CoLaP (space group #109), +0.8% biaxial strain parallel to (001)
functional: r2SCAN
density of states within about 0.2 eV of the Fermi level: 1.022 states/eV per atom
energy relative to the unstrained cell: 1.419 meV/atom
mean in-plane stress, positive in tension: 1.398 GPa

AlGa$_3$La (space group #107)
functional: r2SCAN
density of states within about 0.2 eV of the Fermi level: 0.331 states/eV per atom
Drude plasma energy (mean over directions): 5.013 eV
Drude plasma energy (in the basal plane): 5.768 eV
Drude plasma energy (along c): 2.973 eV
resistivity times mean free path, ρλ (mean over directions): 16.73 10⁻¹⁶ Ω m²
resistivity times mean free path, ρλ (in the basal plane): 13.22 10⁻¹⁶ Ω m²

FeCo5 (space group P-62m)
functional: optB88-vdW
density of states within about 0.2 eV of the Fermi level: 1.119 states/eV per atom
spin polarisation near the Fermi level: -44.93 %
largest spin moment on one atom: 2.337 μB

Ag$_2$CaCd$_2$ (space group #139), fixed CaAu$_2$Ag$_2$ cell
functional: optB88-vdW
density of states within about 0.2 eV of the Fermi level: 0.465 states/eV per atom

Sc$_4$ZnZr (space group #123)
functional: r2SCAN
density of states within about 0.2 eV of the Fermi level: 1.124 states/eV per atom
Drude plasma energy (mean over directions): 2.848 eV
Drude plasma energy (in the basal plane): 3.025 eV
Drude plasma energy (along c): 2.457 eV
resistivity times mean free path, ρλ (mean over directions): 17.18 10⁻¹⁶ Ω m²
resistivity times mean free path, ρλ (in the basal plane): 16.41 10⁻¹⁶ Ω m²

AuPd$_2$V (space group #123), uniaxial [100] strain of +1.5%
functional: rSCAN
density of states within about 0.2 eV of the Fermi level: 0.843 states/eV per atom
mean Fermi velocity: 4.198 10⁵ m/s

Ca$_2$CdNSb (space group #123)
functional: HSE12
density of states within about 0.2 eV of the Fermi level: 0.036 states/eV per atom
shear modulus (Hill average): 49.97 GPa
Young's modulus (Hill average): 120.6 GPa
elastic constant C11: 129.1 GPa
elastic constant C12: 23.79 GPa
elastic constant C13: 44.58 GPa

SnTaZr (space group #129)
functional: PBEsol
density of states within about 0.2 eV of the Fermi level: 0.504 states/eV per atom
elastic constant C11: 156.9 GPa
elastic constant C12: 177.5 GPa
elastic constant C13: 93.57 GPa
elastic constant C33: 253.8 GPa
elastic constant C44: 56.96 GPa

Y3RhAl3Sn2 (space group P-62m)
functional: r2SCAN
density of states within about 0.2 eV of the Fermi level: 0.267 states/eV per atom

Zr2Pt3In2 (space group R-3m)
functional: HSE06
density of states within about 0.2 eV of the Fermi level: 0.388 states/eV per atom

Ag$_4$CaP$_2$ (space group #65), at 5 GPa
functional: TPSS
density of states within about 0.2 eV of the Fermi level: 0.246 states/eV per atom

Cu$_5$Pt$_2$Rh (space group #139)
functional: PBEsol
density of states within about 0.2 eV of the Fermi level: 0.860 states/eV per atom

BHf$_3$N$_2$ (space group #71)
functional: r2SCAN
density of states within about 0.2 eV of the Fermi level: 0.205 states/eV per atom

L12 Rh$_3$Zr
functional: LDA
density of states within about 0.2 eV of the Fermi level: 0.865 states/eV per atom
mean Fermi velocity: 4.479 10⁵ m/s

CHf$_2$Mg (space group #194)
functional: LDA
density of states within about 0.2 eV of the Fermi level: 0.697 states/eV per atom

In$_5$PtZr (space group #123)
functional: HSE03
density of states within about 0.2 eV of the Fermi level: 0.357 states/eV per atom